Within VASP (PBE) with frozen cores, W-6Os (ε_glide = −1%, ε_normal = +1%) is found to have a shear modulus G of 160 GPa, a shear modulus ½(C_11 − C_12) of 165 GPa and a Peierls–Nabarro stress of 0.0959 GPa.
Experimentally, MgO (Fm-3m) has a Young's modulus of 310 GPa (ceramic, 298 K). Experimentally, MgO (periclase, Fm-3m) has a shear modulus of 130.3 GPa (298 K). Within r2SCAN, MgO (space group P6₃/mmc) is found to have a modulus of rigidity of 123 GPa and a Young's modulus E of 296 GPa.
K₂SnO₃ (space group Pnma) was studied in r2SCAN, where its modulus of rigidity equals 24 GPa and its Young's modulus E equals 64 GPa.
Within r2SCAN, ZnAl₂Ir₂O₇ (space group R3m) is found to have a modulus of rigidity of 93 GPa and a Young's modulus E of 247 GPa.
Within r2SCAN, ScAlN₂ (space group R-3m) is found to have a modulus of rigidity of 164 GPa and a Young's modulus E of 401 GPa.
Co₄P₆N₁₂S (space group I-43m) was studied in r2SCAN, where its modulus of rigidity equals 82 GPa and its Young's modulus E equals 211 GPa.
Within VASP (PBE) with the Peierls-Nabarro model, unstrained W–10Re is found to have a shear modulus G of 158 GPa, a shear modulus ½(C_11 − C_12) of 164 GPa and a Peierls–Nabarro stress of 3.73 GPa.
Cs₂SnO₃ (space group Cmcm) was studied in r2SCAN, where its modulus of rigidity equals 19 GPa and its Young's modulus E equals 49 GPa.
Within r2SCAN, MgMoO₃ (space group P-1) is found to have a modulus of rigidity of 88 GPa and a Young's modulus E of 226 GPa.
Experimentally, SmAlO3 (Pnma) has a shear modulus of 123 GPa (perovskite, isotropic aggregate value). SmAlO₃ perovskite was studied in r2SCAN, where its modulus of rigidity equals 125 GPa and its Young's modulus E equals 309 GPa.
InBr (space group Fm-3m) was studied in r2SCAN, where its modulus of rigidity equals 5 GPa and its Young's modulus E equals 14 GPa.
Within r2SCAN, Al₃IrO₆ (space group R3) is found to have a modulus of rigidity of 126 GPa and a Young's modulus E of 324 GPa.